Simulation summary

We ran r2SCAN meta-GGA on an O atom (bonded to 3 Ga; 3.78 Å from the defect) at an O vacancy holding one H (charge -1; as H on metal; the missing O was bonded to 3 Ga; nearest metals Ga at 1.6 Å, In at 2.2 Å, Ga at 2.3 Å, Ga at 2.9 Å and Ga at 3.4 Å) in amorphous In-Ga oxide (In:Ga = 1:2) (remark: such values missed their lab check; a learned potential made the glass; metals trap two of the electrons, and in HSE06 such forms are almost never as stable as charge +1) and found that its ¹⁷O C_Q is 5.85 MHz and its asymmetry parameter η of the electric field gradient tensor is 0.34.
We ran r²SCAN with semicore states on an O atom (bonded to 3 In and 1 Ga at 1.95 to 2.36 Å) in a-In–Ga–Zn–O with cation ratio In:Ga:Zn = 3:2:1 (defect-free quenched configuration #8) (remark: such values missed their lab check; a learned potential made the glass) and found that its ¹⁷O C_Q is 1.65 MHz.
When an O atom (bonded to 4 In; 3.13 Å from the defect) at interstitial H (charge -1; as H on metal; nearest metals In at 1.8 Å, In at 2.8 Å, Zn at 2.9 Å, Ga at 3.2 Å and In at 3.2 Å) in amorphous In-Ga-Zn oxide (In:Ga:Zn = 10:1:1) is calculated with r2SCAN meta-GGA (remark: such values missed their lab check; a learned potential made the glass; usually not the lowest form at this charge; includes a lasting rearrangement of the glass), the ¹⁷O C_Q is -1.74 MHz and the asymmetry parameter η of the electric field gradient tensor is 0.24.
We ran LAK on r²SCAN geometries on an O atom (bonded to 2 Ga and 1 Zn; 2.94 Å from the defect) at an O vacancy with one H 2.3 Å away (charge -1; as H on metal; the missing O was bonded to 1 Ga and 3 Zn; the metals nearest to the vacant site are Ga at 1.5 Å, Zn at 1.7 Å, Zn at 1.7 Å, Zn at 2.6 Å and In at 3.4 Å) in amorphous In-Ga-Zn oxide (In:Ga:Zn = 1:3:6) (remark: such values missed their lab check; a learned potential made the glass; metals trap two of the electrons, and in HSE06 such forms are almost never as stable as charge +1) and found that its ¹⁷O C_Q is 4.18 MHz.
We ran HSE06 on r²SCAN geometries on an O atom (bonded to 1 Ga and 3 Zn; to 1 Ga and 2 Zn without the defect; 3.83 Å from the defect) at an O vacancy holding one H (charge +1; as H on metal; the missing O was bonded to 2 Ga and 1 Zn; nearest metals Ga at 1.8 Å, Ga at 2.7 Å, Zn at 3.0 Å, Zn at 3.5 Å and Ga at 3.6 Å) in amorphous GaZnO_x (Ga/Zn = 1/1) (remark: such values missed their lab check; a learned potential made the glass) and found that its ¹⁷O C_Q is 3.39 MHz.
When an O atom (bonded to 1 In and 2 Ga; 2.85 Å from the defect) at an O vacancy with one H 2.2 Å away (charge -1; as H on metal; the missing O was bonded to 3 Ga; the metals nearest to the vacant site are Ga at 1.6 Å, Ga at 1.6 Å, Ga at 2.5 Å, Ga at 3.2 Å and Ga at 3.3 Å) in a-In–Ga–Zn–O with cation ratio In:Ga:Zn = 1:3:2 is calculated with HSE06 on r²SCAN geometries (remark: such values missed their lab check; a learned potential made the glass; metals trap two of the electrons, and in HSE06 such forms are almost never as stable as charge +1), the ¹⁷O C_Q is 5.39 MHz.
When an O atom (bonded to 1 In and 2 Ga at 1.83 to 2.15 Å) (the higher in coupling of 2 such) in amorphous InGaO_x (In/Ga = 2/1) (defect-free quenched configuration #7) is calculated with r²SCAN with semicore states (remark: such values missed their lab check; a learned potential made the glass), the ¹⁷O C_Q is 5.00 MHz.
We ran HSE06 on r²SCAN geometries on an O atom (bonded to 2 Ga and 1 Zn; 2.92 Å from the defect) at an O vacancy (charge 0; the missing O was bonded to 3 Ga; nearest metals Ga at 1.4 Å, Ga at 1.5 Å, Ga at 2.8 Å, Ga at 3.4 Å and Ga at 3.6 Å) in amorphous GaZnO_x (Ga/Zn = 2/1) (remark: such values missed their lab check; a learned potential made the glass; includes a lasting rearrangement of the glass) and found that its ¹⁷O C_Q is 5.96 MHz.